parallel bilayer of MgCl2 on H-MoTe2 in AbA BcA stacking, sites lettered from the bottom, anions in capitals, strained to a common lattice; optB86b-vdW (remark: not checked against measurements); electrostatic potential of the top vacuum region relative to the bottom one: 177.5 mV; rigid-layer shear mode frequency: 16.9 cm^-1; rigid-layer breathing mode frequency: 34.7 cm^-1
1L SnSe2 on 1L ZrSe2 in parallel orientation with AbC BcA registry, sites lettered from the bottom, anions in capitals, strained to a common lattice; HSE06-D3(BJ) on r²SCAN+rVV10 geometries (remark: not checked against measurements); electrostatic potential of the top vacuum region relative to the bottom one: -61.9 mV
parallel bilayer of boron phosphide on MoS2 in AbA Ab stacking, sites lettered from the bottom, anions in capitals, strained to a common lattice; rev-vdW-DF2 (remark: not checked against measurements); electrostatic potential of the top vacuum region relative to the bottom one: 155.2 mV
bilayer of MoSSe (S-Mo-Se from the bottom) in AbA CbC stacking, sites lettered from the bottom, anions in capitals; rev-vdW-DF2 (remark: not checked against measurements); electrostatic potential of the top vacuum region relative to the bottom one: 1362.9 mV; rigid-layer shear mode frequency: 14.7 cm^-1; rigid-layer breathing mode frequency: 30.2 cm^-1